Simulation summary

Task: estimate the PET-OMAD-S (machine-learned potential) result for SrPdCuGe2 (I-4m2, #119) (remark: without LO-TO splitting).
Answer: highest optical phonon frequency at Γ 214 cm^-1

Q: What does HSE06+D3(BJ) give for 1T-PtSe2 (P-3m1) (+1.5% shear strain between [11-20] and [0001]) (remark: doubtful: it relaxed to a cell whose proportions differ from the given one's by over 8%; without LO-TO splitting)?
A: The highest optical phonon frequency at Γ is 241 cm^-1.

Task: estimate the r2SCAN result for Zn5STe4 (R3m) (remark: without LO-TO splitting).
Answer: highest optical phonon frequency at Γ 306 cm^-1

Task: estimate the PBEsol result for Cs2Na2Mg4SbAs3 (I4mm, #107) (-2.4% biaxial strain in the (001) plane) (remark: without LO-TO splitting).
Answer: highest optical phonon frequency at Γ 344 cm^-1

Task: estimate the MACE-MPA-0 (machine-learned potential) result for alpha-tin(II) sulfide (Pnma, #62) (remark: without LO-TO splitting).
Answer: highest optical phonon frequency at Γ 281 cm^-1

Task: estimate the PBEsol result for PbHg3Te4 (P-43m, #215) (remark: without LO-TO splitting).
Answer: highest optical phonon frequency at Γ 120 cm^-1

Task: estimate the PBEsol result for LaNi3ZnAl (P2/m, #10) (remark: without LO-TO splitting).
Answer: highest optical phonon frequency at Γ 345 cm^-1

Task: estimate the PET-MAD-S 1.6 (machine-learned potential) result for Ga3Al2P2N3 (R3m, #160) (remark: without LO-TO splitting).
Answer: highest optical phonon frequency at Γ 711 cm^-1

Q: What does HSE06 give for Sc4C2SbP (P-6m2, #187) (remark: without LO-TO splitting)?
A: The highest optical phonon frequency at Γ is 558 cm^-1.

Task: estimate the PET-OMat-S (machine-learned potential) result for TiFe3Al2 (P4/mmm, #123) (remark: without LO-TO splitting).
Answer: highest optical phonon frequency at Γ 337 cm^-1

Task: estimate the LDA result for GePb2Te3 (P-3m1, #164) (at 2 GPa) (remark: without LO-TO splitting).
Answer: highest optical phonon frequency at Γ 152 cm^-1

Q: What does PBEsol give for TiSn3S6Se2 (C2/m, #12) (remark: without LO-TO splitting)?
A: The highest optical phonon frequency at Γ is 326 cm^-1.

Q: What does r2SCAN give for In2Al4P3As3 (P3m1, #156) (on the lattice of Ga2Al4P3As3) (remark: without LO-TO splitting)?
A: The highest optical phonon frequency at Γ is 498 cm^-1.

Q: What does HSE06 give for IrNi7 (Fm-3m, #225) (remark: without LO-TO splitting)?
A: The highest optical phonon frequency at Γ is 288 cm^-1.

Task: estimate the PET-MAD-S 1.6 (machine-learned potential) result for Zr3Ga5 (Pmmm) (on the lattice of Ti3Ga5) (remark: without LO-TO splitting).
Answer: highest optical phonon frequency at Γ 311 cm^-1

Task: estimate the PBEsol result for Li3TaSe2Te2 (Cmm2) (+1.5% uniaxial strain along [010], other dimensions held) (remark: without LO-TO splitting).
Answer: highest optical phonon frequency at Γ 379 cm^-1

Q: What does r2SCAN give for CaScZn4 (Pmmm, #47) (-2% biaxial strain in the (001) plane) (remark: without LO-TO splitting)?
A: The highest optical phonon frequency at Γ is 248 cm^-1.

Q: What does PET-OMat-S (machine-learned potential) give for Lu2CuAu (Fm-3m) (on the lattice of Y2CuAu) (remark: without LO-TO splitting)?
A: The highest optical phonon frequency at Γ is 101 cm^-1.

Task: estimate the PET-MAD-S 1.6 (machine-learned potential) result for Pb2ZnS3 (Cmcm) (remark: without LO-TO splitting).
Answer: highest optical phonon frequency at Γ 323 cm^-1

Q: What does PBEsol give for VMnAl2 (F-43m) (-3% uniaxial strain along [110]) (remark: without LO-TO splitting)?
A: The highest optical phonon frequency at Γ is 432 cm^-1.

Q: What does PBEsol give for Ga7P5Sb2 (R3m, #160) (remark: without LO-TO splitting)?
A: The highest optical phonon frequency at Γ is 361 cm^-1.

Task: estimate the BEEF-vdW result for Ga5N2As2Sb (R3m) (remark: doubtful: differences from other cells or methods may come from unequal k-meshes, smearings or other settings; without LO-TO splitting).
Answer: highest optical phonon frequency at Γ 566 cm^-1

Q: What does r2SCAN give for magnesium indium telluride (MgIn2Te4) (I4/m, #87) (remark: without LO-TO splitting)?
A: The highest optical phonon frequency at Γ is 217 cm^-1.

Task: estimate the r2SCAN+rVV10 result for Ge2As2Te5 (P-3m1) (-2.25% uniaxial strain along [11-20], other dimensions held) (remark: without LO-TO splitting).
Answer: highest optical phonon frequency at Γ 200 cm^-1